{"formula": "In8S2Se5Te", "sg": "#156", "case": "neutral vacancy on the Se sublattice (site 5 of 5), vs. pure elements, 48 atoms/cell", "xc": "r2SCAN+D3(BJ)", "defect formation energy [eV]": 2.65}